Calculated properties

H8N2S5 (P21/c, no. 14) by r²SCAN+rVV10 → average electron effective mass 1.60 m₀